Calculated properties

* Ga1 In1 O4 Zn1 in #10, F$_{\mathrm{O}}$ defect, Ga and Zn ordered in rows, charge +1, Cs symmetry: DFT-r2SCAN length of the defect's F-Zn bond 2.143 Å, net integrated spin magnetization 0 μ_B